Computed values

According to r2SCAN+rVV10, the (110) surface plane of Zn2AsBr (#122) has a surface energy γ of 0.48 J/m^2. According to HSE06, GaAc2RbSe5 (#140) has an average volume per atom of 30.0 Å³ per atom. According to r²SCAN, Mo5Ba6AsO24 (#2) has a formation energy per atom of -2.62 eV per atom. According to an optimally tuned hybrid (PBE-based), CuAg2LiSi2S6 (#7) has a tuned SR EXX fraction of 38.2 % and a mean-square spread of the Wannier orbital chosen for optimal tuning of 2.03 Å².